Formula; Space group; Case; Theory; Remark; Workfunction [eV]; measured
HfNbSe4; P2/m; sheet, 1 layer; optB86b-vdW; -; 5.13; -
(100)-oriented orthorhombic VTaN₂ surface; Imm2; 7.1 Å film; DFT-PBEsol; -; 4.32; -
(001)-oriented orthorhombic W₂VSi₆ surface; Fmmm; 20.4 Å film; WC; -; 4.31; -
(010)-oriented monoclinic Al₈YK surface; C2/m; 8.6 Å film; DFT-PBE; -; 3.81; -
(101)-oriented tetragonal Ni₂B surface; I4/mcm; 8.0 Å film; DFT-PBE; -; 4.87; -
(100)-oriented orthorhombic TiHfCSi surface; Pmn2₁; 9.1 Å film; DFT-PBEsol; -; 3.37; -
(100)-oriented tetragonal TlCr₂ surface; I4/mmm; 4.5 Å film; DFT-PBEsol; doubtful; 4.29; -
Zr3HfSe8; -; Cl substituting for Se (site 2 of 6) in a sheet, 1 in 24; DFT-PBEsol; doubtful; 5.05; -
Rb2Pd3Se4; Fddd; (010) surface, 8.3 Å film; DFT-PBE; -; 4.28; -
(110)-oriented tetragonal Pd₂BC₂ surface; I4/mmm; 4.1 Å film; DFT-PBE; -; 4.86; -
rhombohedral ScCuAsCl; R3m; 2D slab, 1 layer; DFT-HSE06; doubtful: this k-mesh is coarse for a metal; 3.73; -
(11-20)-oriented trigonal Al₂Co surface; P-3m1; 4.1 Å film; DFT (LDA); -; 4.42; -
Co; Fm-3m; (111) surface, 6.1 Å film; DFT-PBEsol; -; 5.08; Co (fcc, Fm-3m): work function = 5 eV
Mo₃SeS₅; -; Br incorporated on the S sublattice (site 1 of 3) in a sheet, 5% Br; DFT-PBEsol; doubtful; 3.97; -
(11-20)-oriented rhombohedral Al₂Ru₄TaTi surface; R-3m; 6.4 Å film; DFT-PBEsol; -; 4.65; -
(001)-oriented monoclinic CuCo₂ surface; P2/m; 12.1 Å film; rev-vdW-DF2; -; 5.17; -
Pt₃Sc; -; (111)-oriented film, about 9 Å thick; r2SCAN+rVV10; -; 4.97; -
(010)-oriented monoclinic NiPd₂IrGe₂ surface; P2₁/m; 7.5 Å film; DFT-PBE; -; 4.78; -
monoclinic Mo₂TiWTe₈; Pm; 2D slab, 2 layers; PBE+D3(BJ); doubtful; 4.86; -
(10-10)-oriented C14 CrBe₂ surface; -; 7.3 Å film; DFT (LDA); doubtful; 4.89; -
(10-10)-oriented hexagonal SnPt₂Li surface; P6₃/mmc; 11.7 Å film; r2SCAN+SOC; -; 4.58; -
TiSi; -; (100)-oriented film, about 10 Å thick, with C for the outermost Si; WC; -; 2.34; -
ZrRu; -; (110)-oriented film, about 11 Å thick, with Mo for the outermost Ru; DFT-PBEsol; -; 4.50; -
(100)-oriented tetragonal NiFeLi₂O₄ surface; I-4m2; 3.9 Å film; DFT (LDA); -; 4.77; -
(001)-oriented rock-salt GdN surface; -; 19.9 Å film; DFT-PBE; -; 2.79; -
(11-20)-oriented rhombohedral CdSnTe₂ surface; R-3m; 6.5 Å film; DFT-PBEsol; -; 4.59; -
(111)-oriented cubic Sn₃Ce surface; Pm-3m; 5.4 Å film; DFT-PBE; -; 3.62; -
MgZn; Pmmn; (100) surface, 6.2 Å film; DFT-PBE; -; 3.30; -
(010)-oriented monoclinic AgAu₃ surface; C2/m; 5.7 Å film; DFT-PBEsol; -; 4.85; -
monoclinic VAlSe₄; P2/m; 2D slab, 2 layers; optB86b-vdW; -; 5.75; -
InAs; -; (001)-oriented film, about 14 Å thick, with Bi for the outermost As; DFT-PBE; -; 4.42; -
(100)-oriented monoclinic NbTiGe₂Si₂ surface; C2; 4.3 Å film; DFT-PBE; -; 4.23; -